BaIn₂ZrSe₆ in P-1, No. 2 / r²SCAN / crystal density: 5.00 g/cm³ / decomposition energy (negative if stable): 43 meV/atom / E_coh: 4.09 eV atom⁻¹
Co₃NiSn₂ in P-3, No. 147 / r²SCAN / crystal density: 8.47 g/cm³ / decomposition energy (negative if stable): 45 meV/atom / E_coh: 4.25 eV atom⁻¹ / DOS at EF: 0.53 per eV per atom
Sn₂(PO₄)F in P-1, No. 2 / r2SCAN+rVV10 / crystal density: 4.59 g/cm³ / decomposition energy (negative if stable): 10 meV/atom / E_coh: 4.95 eV atom⁻¹
WMo₂N₆ in Cmcm, No. 63 / r²SCAN / crystal density: 8.96 g/cm³ / decomposition energy (negative if stable): 74 meV/atom / E_coh: 5.72 eV atom⁻¹
Zr₂VMo₅N₃ in P4/mmm, No. 123 / r²SCAN / crystal density: 8.57 g/cm³ / decomposition energy (negative if stable): 87 meV/atom / E_coh: 6.19 eV atom⁻¹ / DOS at EF: 0.49 per eV per atom
Cu₃In₃Ga₂P₂S₆ in I-42m, No. 121 / r2SCAN+rVV10 / crystal density: 4.65 g/cm³ / decomposition energy (negative if stable): 12 meV/atom / E_coh: 3.84 eV atom⁻¹
In8P6S3 in Imm2 / r2SCAN+rVV10 / crystal density: 4.50 g/cm³ / decomposition energy (negative if stable): 36 meV/atom / E_coh: 3.48 eV atom⁻¹
Zr₃SnGe₃ in Immm, No. 71, no spin / r²SCAN / crystal density: 6.97 g/cm³ / E_coh: 5.13 eV atom⁻¹ / DOS at EF: 0.363 per eV per atom
Sc₂RuAl in Fm-3m, No. 225 / r²SCAN / crystal density: 5.11 g/cm³ / E_coh: 5.04 eV atom⁻¹ / DOS at EF: 0.536 per eV per atom
YIn₃O₆ in P6/mmm, No. 191 / r²SCAN / crystal density: 6.48 g/cm³ / decomposition energy (negative if stable): 199 meV/atom / E_coh: 4.99 eV atom⁻¹
InGaV₂O₆ in Pna2₁, No. 33 / r2SCAN+U / crystal density: 5.63 g/cm³ / decomposition energy (negative if stable): 26 meV/atom
MnIr₃ in I4/mmm, No. 139 / r²SCAN / crystal density: 18.80 g/cm³ / E_coh: 6.39 eV atom⁻¹ / DOS at EF: 0.883 per eV per atom
Sr2N3H in I41md / r²SCAN / crystal density: 4.11 g/cm³ / decomposition energy (negative if stable): 16 meV/atom / E_coh: 4.10 eV atom⁻¹
ZrSi₂S₆ in C2/c, No. 15 / r2SCAN+rVV10 / crystal density: 2.89 g/cm³ / decomposition energy (negative if stable): 102 meV/atom / E_coh: 4.78 eV atom⁻¹
CsSb2Cl7 in Pnma / r²SCAN / crystal density: 3.06 g/cm³ / decomposition energy (negative if stable): 23 meV/atom / E_coh: 2.79 eV atom⁻¹
Ag₂ZnSnS₃ in C2/c, No. 15 / r2SCAN+rVV10 / crystal density: 5.33 g/cm³ / decomposition energy (negative if stable): 81 meV/atom / E_coh: 3.38 eV atom⁻¹
SiC in R-3m, No. 166 / r2SCAN+rVV10 / crystal density: 3.05 g/cm³ / E_coh: 6.20 eV atom⁻¹; vs lab value: SiC (4-layer polytype, P63mc): density = 3.21 g/cm³ (ceramic, sintered, mixed 4H/6H, powder with 0.6 wt% O); SiC (phase not stated): cohesive energy = 1227 kJ/mol, or 6.359 eV per atom (0 K)
MgSc2TaS6 in Imm2 / r2SCAN+rVV10 / crystal density: 3.81 g/cm³ / decomposition energy (negative if stable): 61 meV/atom / E_coh: 5.46 eV atom⁻¹
Fe₄CoB₃ in I4/mcm, No. 140 / PBEsol / crystal density: 7.77 g/cm³ / decomposition energy (negative if stable): 42 meV/atom / DOS at EF: 0.89 per eV per atom
WMoN₄ in F-43m, No. 216 / r²SCAN / crystal density: 3.65 g/cm³ / E_coh: 5.66 eV atom⁻¹
SrAu4S3 in Ibam / r²SCAN / crystal density: 8.59 g/cm³ / E_coh: 3.67 eV atom⁻¹
Si₂B₂O₇ in C2, No. 5, no spin / r²SCAN / crystal density: 3.72 g/cm³ / E_coh: 6.28 eV atom⁻¹
CaY₂Ag₂O₅ in P2₁/m, No. 11 / r²SCAN / crystal density: 5.33 g/cm³ / decomposition energy (negative if stable): 10 meV/atom / E_coh: 5.65 eV atom⁻¹
AuSnBO₄ in P1, No. 1 / r2SCAN+rVV10 / crystal density: 7.77 g/cm³ / decomposition energy (negative if stable): 89 meV/atom / DOS at EF: 0.05 per eV per atom